First-principles data

amorphous SiO2 with 4.1 OH/nm², band of the Mo-Cl stretch of Cl bonded to Mo (mixed with the Mo-O stretch of OH bonded to Mo and Si; 2 modes per cell) at the reacting site before the step O-H* + O-MoCl4* → (O)2MoCl3* + HCl (earlier: MoCl5 binds at O-H and loses Cl as HCl), computational cell 1.5 nm² in area / GGA-PBEsol (remark: not checked against measurements; one small patch, and a learned potential made the glass; less sure, as it couples to atoms that were held) / infrared intensity (per cell, field normal to the surface): 50 km/mol